Q: What does r²SCAN give for an In atom (bonded to 5 O and 1 H; to 5 O without the defect; 1.79 Å from the defect) at interstitial H (charge -1; as H on metal; nearest metals In at 1.8 Å, In at 1.8 Å, Ga at 2.7 Å, Ga at 3.1 Å and In at 3.2 Å) in amorphous InGaZnO4 (a-InGaZnO4) (remark: such values missed their lab check, which had only other elements; a learned potential made the glass; usually not the lowest form at this charge)?
A: The quadrupole coupling C_Q of ¹¹⁵In is -243 MHz and the field-gradient asymmetry η is 0.63.